Q: What does DFT-LDA give for chalcopyrite cadmium tin phosphide?
A: The VRH shear modulus G is 33.36 GPa, the VRH Young's modulus is 86.03 GPa, the elastic stiffness constant C11 is 97.63 GPa, the elastic stiffness constant C12 is 53.31 GPa and the elastic stiffness constant C13 is 53.85 GPa.

Q: What does PET-MAD-S 1.6 (machine-learned potential) give for MgHgZn3Se5 (R3m)?
A: The VRH shear modulus G is 22.47 GPa, the VRH Young's modulus is 59.19 GPa, the Poisson's ratio (Hill) is 0.317, the longitudinal wave velocity of the polycrystalline aggregate is 3.915 km/s, the v_t (polycrystal) is 2.027 km/s and the Debye temperature (elastic) is 231.7 K.

Q: What does PET-OMat-S (machine-learned potential) give for Ru2Ni2GeSi3 (Pm)?
A: The VRH shear modulus G is 81.33 GPa, the VRH Young's modulus is 211.2 GPa, the Poisson's ratio (Hill) is 0.298, the longitudinal wave velocity of the polycrystalline aggregate is 6.176 km/s, the v_t (polycrystal) is 3.312 km/s and the Debye temperature (elastic) is 464.3 K.

Q: What does PET-OMat-S (machine-learned potential) give for CuAc4HgGe2 (R-3m)?
A: The VRH shear modulus G is 16.29 GPa, the VRH Young's modulus is 43.97 GPa, the elastic stiffness constant C11 is 70.66 GPa, the elastic stiffness constant C12 is 40.30 GPa, the elastic stiffness constant C13 is 36.38 GPa and the elastic stiffness constant C33 is 70.66 GPa.

Q: What does EAM (force field) give for Cu7Co (Pmmm)?
A: The VRH shear modulus G is 51.26 GPa and the VRH Young's modulus is 136.4 GPa.

Q: What does SevenNet-0 (machine-learned potential) give for TiSn3Se8 (R-3m)?
A: The VRH shear modulus G is 11.20 GPa, the VRH Young's modulus is 29.22 GPa, the elastic stiffness constant C11 is 43.68 GPa, the elastic stiffness constant C12 is 18.11 GPa, the elastic stiffness constant C13 is 14.12 GPa and the elastic stiffness constant C33 is 44.26 GPa.

Task: estimate the MACE-MPA-0 (machine-learned potential) result for GeCS4 (I-4).
Answer: VRH shear modulus G 15.59 GPa, VRH Young's modulus 40.11 GPa, elastic stiffness constant C11 54.09 GPa, elastic stiffness constant C12 10.35 GPa, elastic stiffness constant C13 26.75 GPa and elastic stiffness constant C33 47.08 GPa

Task: estimate the PET-OMat-S (machine-learned potential) result for NiCo3 (Pm-3m).
Answer: VRH shear modulus G 95.70 GPa, VRH Young's modulus 243.5 GPa, elastic stiffness constant C11 250.1 GPa, elastic stiffness constant C12 142.1 GPa, elastic stiffness constant C44 140.3 GPa and Poisson's ratio (Hill) 0.272

Q: What does MACE-MPA-0 (machine-learned potential) give for BaPd5 (P6/mmm)?
A: The VRH shear modulus G is 39.00 GPa, the VRH Young's modulus is 101.5 GPa, the elastic stiffness constant C11 is 122.4 GPa, the elastic stiffness constant C12 is 60.05 GPa, the elastic stiffness constant C13 is 62.90 GPa and the elastic stiffness constant C33 is 157.4 GPa.

Q: What does RPBE+D3 give for wurtzite aluminum nitride?
A: The VRH shear modulus G is 121.6 GPa, the VRH Young's modulus is 302.7 GPa, the elastic stiffness constant C11 is 378.4 GPa, the elastic stiffness constant C12 is 132.1 GPa and the elastic stiffness constant C13 is 98.27 GPa.
In experiments on it, the shear modulus is 137 GPa (ceramic, 298 K), the Young's modulus is 310 GPa (hexagonal), the C11 is 410 GPa (wurtzite, 300 K), the C12 is 149 GPa and the C13 is 98.9 GPa (single crystal, ultrasonic pulse-echo).

Q: What does MACE-MPA-0 (machine-learned potential) give for CuCd2ZnO4 (P3m1)?
A: The VRH shear modulus G is 20.17 GPa, the VRH Young's modulus is 56.87 GPa, the elastic stiffness constant C11 is 130.2 GPa, the elastic stiffness constant C12 is 87.57 GPa, the elastic stiffness constant C13 is 87.95 GPa and the elastic stiffness constant C33 is 162.7 GPa.

Task: estimate the SevenNet-0 (machine-learned potential) result for CsCl-type IrAl.
Answer: VRH shear modulus G 30.02 GPa, VRH Young's modulus 86.41 GPa, elastic stiffness constant C11 258.1 GPa, elastic stiffness constant C12 226.1 GPa, elastic stiffness constant C44 45.75 GPa and Poisson's ratio (Hill) 0.439